DFT results

Q: What does PBE+D3 give for Ga$_{3}$Al$_{2}$PSb$_{2}$As$_{2}$ (Cm) (remark: doubtful: it includes the strain energy of another functional's geometry)?
A: The mixing energy relative to Ga$_{3}$Al$_{2}$PAs$_{4}$ and Ga$_{3}$Al$_{2}$PSb$_{4}$ in the Cm structure is 12.62 meV atom⁻¹.